Calculated properties

| crystal | symmetry | case | functional | remark | result |
|---|---|---|---|---|---|
| TaRh5Ga4 | P4/mmm | neutral Rh vacancy (14-fold site), 40-atom cell | v2-sregTM | - | density of states within about 0.4 eV of the Fermi energy 0.394 states/eV per atom |
| Ca2Mg3Y | P4/mmm | Zn substituting for Mg (14-fold site), 1 in 12 | GGA-PBEsol | - | density of states within about 0.4 eV of the Fermi energy 0.903 states/eV per atom |
| tetragonal Hf₁₃Re₂Te₁₀ | I4 | long dopant–dopant distance | r²SCAN | - | density of states within about 0.4 eV of the Fermi energy 0.403 states/eV per atom |
| NbIr3 | Pm-3m | V substituting for Ir, 1 in 24 | r²SCAN | - | density of states within about 0.4 eV of the Fermi energy 0.449 states/eV per atom |
| orthorhombic Sc₃Ni₄Ge₂Si₂ | Immm | - | LDA | - | density of states within about 0.4 eV of the Fermi energy 0.530 states/eV per atom |
| cubic EuPtSi | P2₁3 | neutral Pt antisite on the Eu site, cell size N_atoms = 24 | r²SCAN | - | density of states within about 0.4 eV of the Fermi energy 2.121 states/eV per atom; spin polarization ratio near the Fermi energy 85.64 %; total spin moment per cell 48.16 Bohr magnetons; maximum site-projected spin moment 6.838 Bohr magnetons |
| rhombohedral MnPt₂Sn₄ | R3̄m | - | r2SCAN+rVV10 | - | density of states within about 0.4 eV of the Fermi energy 0.314 states/eV per atom; spin polarization ratio near the Fermi energy 4.09 %; maximum site-projected spin moment 4.001 Bohr magnetons |
| Ta2Nb4As3P3 | P1 | - | HISS | - | density of states within about 0.4 eV of the Fermi energy 0.122 states/eV per atom |
| L21 Co₂MnGa | - | Sb at the Mn position, sublattice concentration 1/8 | r²SCAN | - | density of states within about 0.4 eV of the Fermi energy 0.708 states/eV per atom; spin polarization ratio near the Fermi energy 7.06 %; total spin moment per cell 33.64 Bohr magnetons; maximum site-projected spin moment 3.187 Bohr magnetons |
| hexagonal LaPdP | P6₃/mmc | Pt at the Pd position, sublattice concentration 1/8 | rev-vdW-DF2 | doubtful | density of states within about 0.4 eV of the Fermi energy 0.387 states/eV per atom |
| YCu6O8 | Fm-3m | B substituting for O, 1 in 32 | r²SCAN | - | density of states within about 0.4 eV of the Fermi energy 0.468 states/eV per atom |
| trigonal Co₂AlSi₂ | P3̄m1 | Mg at the Si position, with 25% magnesium | LDA | - | density of states within about 0.4 eV of the Fermi energy 0.613 states/eV per atom |
| tetragonal VPd₃Au₁₂ | P4/mmm | - | r²SCAN | - | density of states within about 0.4 eV of the Fermi energy 0.437 states/eV per atom; spin polarization ratio near the Fermi energy 23.71 %; maximum site-projected spin moment 2.623 Bohr magnetons |
| CaIrNi | C2/m | - | HSEsol | - | density of states within about 0.4 eV of the Fermi energy 0.467 states/eV per atom |
| D019 YAl3 | P63/mmc | Ga substituting for Al, 1 in 18 | LDA | - | density of states within about 0.4 eV of the Fermi energy 0.331 states/eV per atom |
| monoclinic TiVW₄N₆ | Pm | O at the N position (site 4 of 6), sublattice concentration 1/12 | GGA-PBEsol | - | density of states within about 0.4 eV of the Fermi energy 0.471 states/eV per atom |
| hexagonal Ca₅Ir₃O₁₂ | P6̄2m | Ga at the Ca position (6-fold site), sublattice concentration 1/10 | BLYP | - | density of states within about 0.4 eV of the Fermi energy 0.550 states/eV per atom |
| tetragonal LaTiPO | P4/nmm | Zr at the La position, sublattice concentration 1/8 | HSE12 | - | density of states within about 0.4 eV of the Fermi energy 0.309 states/eV per atom |
| Ta₂GaC MAX phase | P6₃/mmc | Sc at the Ta position, sublattice concentration 1/16 | GGA-PBEsol | - | density of states within about 0.4 eV of the Fermi energy 0.342 states/eV per atom |
| rhombohedral BaCu | R3̄m | neutral vacant Cu site, cell size N_atoms = 28 | WC | doubtful: the average over energy may be far from the value at the Fermi level itself, and can even change the other way | density of states within about 0.4 eV of the Fermi energy 0.667 states/eV per atom |
| trigonal TaTi₂SiC₄ | P3m1 | B at the C position (next to 3 Si and 1 Ta), sublattice concentration 1/16 | r²SCAN | - | density of states within about 0.4 eV of the Fermi energy 0.230 states/eV per atom |
| Pd2AsSe | P21/c | - | AM05 | - | density of states within about 0.4 eV of the Fermi energy 0.479 states/eV per atom |
| orthorhombic Ta₃VCo₂ | Fmm2 | - | r²SCAN | - | density of states within about 0.4 eV of the Fermi energy 0.947 states/eV per atom; ΔH_mix relative to Ta₂Co (I4/mcm) and V₂Co (I4/mcm) 31.85 meV per atom |
| Y3PdIn2Al3 | P31m | neutral H interstitial, 27-atom cell | GGA-PBEsol | - | density of states within about 0.4 eV of the Fermi energy 0.339 states/eV per atom |
| trigonal NbCoP | P31m | - | r2SCAN+rVV10 | - | density of states within about 0.4 eV of the Fermi energy 0.708 states/eV per atom |
| monoclinic TaNb₃Ni₂Si₄ | Cm | - | LDA | - | density of states within about 0.4 eV of the Fermi energy 0.340 states/eV per atom |
| Ir3Co4 | I4/mmm | - | GGA-PBEsol | doubtful: it relaxed to a cell whose proportions differ from the given one's by over 8% | density of states within about 0.4 eV of the Fermi energy 1.294 states/eV per atom; spin polarization ratio near the Fermi energy -14.85 %; maximum site-projected spin moment 1.502 Bohr magnetons |
| tetragonal HfZr₄TiSi₄ | P4/m | neutral Ti antisite on the Zr site, cell size N_atoms = 30 | GGA-PBEsol | - | density of states within about 0.4 eV of the Fermi energy 0.781 states/eV per atom |
| Sc6NiZn5 | Cmmm | - | SOGGA | - | density of states within about 0.4 eV of the Fermi energy 0.808 states/eV per atom |
| orthorhombic InB₃P₂As₂ | Amm2 | Cd at the In position, with 25% cadmium | r²SCAN | - | density of states within about 0.4 eV of the Fermi energy 0.084 states/eV per atom |
| trigonal Ta₆CoSn₂ | P31m | Pb at the Sn position, sublattice concentration 1/6 | r2SCAN+SOC | - | density of states within about 0.4 eV of the Fermi energy 0.581 states/eV per atom |
| Ba2Au3CuAs4 | C222 | P substituting for As (site 3 of 3), 1 in 12 | HSE06 | - | density of states within about 0.4 eV of the Fermi energy 0.297 states/eV per atom |